trirutile-type MgTa₂O₆ (under uniaxial strain of +3% in the [110] direction, other dimensions fixed) was studied in PBEsol, where its CBM effective mass equals 1.55 m0.
Na₂SnBrI₃ [No. 107] (under 1.5 GPa pressure) was studied in HSE06, where its CBM effective mass equals 0.13 m0.
C₉H₇P₃ [No. 2] ((001)-plane biaxial strain: +1%) was studied in r2SCAN+D3(BJ) (remark: doubtful), where its CBM effective mass equals 1.71 m0.
S₂As₂O₉ [No. 14] (under 1.5 GPa pressure) was studied in optB88-vdW (remark: doubtful: the result may have an error that comes from the set-up or the analysis), where its CBM effective mass equals 1.67 m0.
Pb₂GeCl₆ [No. 166] was studied in MGGAC, where its CBM effective mass equals 0.81 m0.
BaSrCl₄ [No. 123] ((110)-plane biaxial strain: +0.8%) was studied in mBJ (remark: doubtful), where its CBM effective mass equals 0.99 m0.
Within TASK, KCuBi₂O₂Se₂ [No. 115] (lattice parameters set to AgCuBi₂O₂Se₂ values) is found to have a CBM effective mass of 0.25 m0.
Within PBEsol+D3(BJ), Ba2SiO4 [P21/m] (-3.6% biaxial strain in the (100) plane, other dimensions held) (remark: doubtful) is found to have a CBM effective mass of 0.47 m0.